{"formula": "triclinic CaGe2O5", "case": "point defect Mg_Ca, site fraction 1/4", "xc": "r²SCAN", "computed widest gap near the Fermi level [eV]": 3.412, "computed gap between filled and empty levels [eV]": 3.412}